Simulation summary

Task: estimate the rev-vdW-DF2 result for the CH₂CHCHCH₂O adsorbate on Ru(101̄1) (remark: this method missed its lab check).
Answer: energy of formation from CH₄(g), H₂O(g) and H₂(g) 2.12 eV

Q: What does HISS give for an O vacancy near the SiO₂/Si₀.₅Ge₀.₅(001) interface, with Si₀.₅Ge₀.₅ strained to Si (4.5 Å into the amorphous SiO2 from interface 2, at a site bonded to 2 Si, Fermi level at the VBM of Si0.5Ge0.5, against O2 molecules) (remark: one site in one model; not checked against measurements)?
A: The E^f (q = +1) is 8.44 eV and the E^f (q = 0) is 6.25 eV.

Task: estimate the HSE06 (relaxed in HSE06) result for interstitial Cl in amorphous In-Ga-Zn oxide (In:Ga:Zn = 1:3:6) (at a site where it rests at charge -1 as a chloride ion, with Cl bonded to Zn at 2.37 Å, Zn at 2.38 Å, Fermi level at the conduction band minimum, against ½Cl2) (remark: a learned potential made the glass; not checked against measurements; one site in one model).
Answer: defect formation energy E^f[X^q] for q = -1 -1.33 eV

Task: estimate the rev-vdW-DF2 result for the CF adsorbate on Rh(111) (remark: this method missed its lab check).
Answer: energy of formation from CH₄(g), HF(g) and H₂(g) 1.08 eV

Q: What does optB88-vdW//rev-vdW-DF2 give for atomic H adsorbed on Si-terminated tetragonal MoSi2(112) precovered with 2.4 N(CH3)2 per nm² (1.24 nm² cell) (remark: the same calculation in rev-vdW-DF2 missed its lab check on clean surfaces)?
A: The E_form (ref. H₂(g)) is -0.43 eV and the change in adsorption energy relative to the clean surface (positive = weaker binding) is 0.11 eV.

Q: What does RPBE//rev-vdW-DF2 give for cyclo-CCHCH(O)CHCH adsorbed on Ir(211) (remark: the same calculation in rev-vdW-DF2 missed its lab check)?
A: The energy of formation from H₂O(g), CH₄(g) and H₂(g) is 7.04 eV.

Task: estimate the DFT-r2SCAN result for an O vacancy near the SiO₂/4H-SiC(112̄0) interface (0.6 Å into the amorphous SiO2 from interface 2, at a site bonded to 1 C + 1 Si, Fermi level at the VBM of 4H-SiC, against O2 molecules) (remark: one site in one model; not checked against measurements).
Answer: E^f (q = +1) 2.38 eV and E^f (q = 0) 3.11 eV

Q: What does DFT-HSE06 give for an O vacancy near the interface of amorphous HfO2 on amorphous In3GaZn2O8 (2.8 Å into the amorphous In3GaZn2O8 from interface 2, at a site bonded to 3 In + 1 Zn, Fermi level at the VBM of amorphous In3GaZn2O8, against O2 molecules) (remark: one site in one model; a lower structure may be missing; not checked against measurements)?
A: The E^f (q = +2) is -0.51 eV.

Task: estimate the rev-vdW-DF2 result for CH₃C(CH₃)NCCHN adsorbed on the Al/Co-terminated CoAl(110) surface (remark: this method missed its lab check).
Answer: energy of formation from CH₄(g), NH₃(g) and H₂(g) 4.56 eV

Q: What does RPBE//rev-vdW-DF2 give for NBN adsorbed on Mo(321) (remark: the same calculation in rev-vdW-DF2 missed its lab check)?
A: The energy of formation from NH₃(g), BH₃(g) and H₂(g) is -2.56 eV.

Task: estimate the HSE06 (relaxed in HSE06) result for interstitial O in amorphous In-Zn oxide (In:Zn = 1:3) (at a site where it rests at charge 0 as a peroxide ion, with O bonded to Zn at 1.98 Å, In at 2.18 Å, and O bonded to Zn at 1.94 Å, Zn at 2.08 Å, In at 2.27 Å, Fermi level at the conduction band minimum, against ½O2) (remark: a learned potential made the glass; not checked against measurements, and a related check on crystals missed; one site in one model; includes a lasting rearrangement of the glass).
Answer: defect formation energy E^f[X^q] for q = 0 0.89 eV

Task: estimate the r²SCAN+rVV10//rev-vdW-DF2 result for SiBrI2 adsorbed on Si-terminated C54-TiSi2(111) (remark: the same calculation in rev-vdW-DF2 missed its lab check).
Answer: E_f (vs. HBr(g), SiH₄(g), HI(g), H₂(g)) -3.38 eV

Q: What does optB88-vdW//rev-vdW-DF2 give for SiHI2 adsorbed on Si-terminated CoSi2(111) precovered with 4.0 (Cp) per nm² (1.49 nm² cell) (remark: the same calculation in rev-vdW-DF2 missed its lab check on clean surfaces; the layer rearranges into a higher form than its reference, and a lower one may exist)?
A: The energy of formation from HI(g), SiH₄(g) and H₂(g) is -1.22 eV.

Q: What does DFT-HSE06 give for amorphous InGaZnO₄ with one O atom replaced by Cl (at an O site originally bonded to Zn at 1.96 Å, In at 2.03 Å, In at 2.08 Å, Fermi level at the conduction band minimum, against ½Cl2 and ½O2) (remark: a learned potential made the glass; not checked against measurements; one site in one model)?
A: The defect formation energy E^f[X^q] for q = +1 is 1.40 eV.

Q: What does DD-PBE0 give for N on O's site in amorphous In-Zn oxide (In:Zn = 2:1) (at an O site originally bonded to In at 2.09 Å, In at 2.09 Å, In at 2.12 Å, Fermi level at the conduction band minimum, against ½N2 and ½O2) (remark: a learned potential made the glass; not checked against measurements, and a related check on crystals missed; one site in one model; includes a lasting rearrangement of the glass)?
A: The defect formation energy E^f[X^q] for q = -1 is 4.21 eV.

Q: What does RPBE on r²SCAN geometries give for a neutral tantalum vacancy defect (VTa) in trigonal tantalum hemicarbide in #164 (rich limits set by the pure elements or spontaneous vacancies, ignoring other compounds) (remark: not checked against measurements)?
A: The energy of formation at Ta-rich chemical potentials is 5.16 eV and the energy of formation at C-rich chemical potentials is 4.17 eV.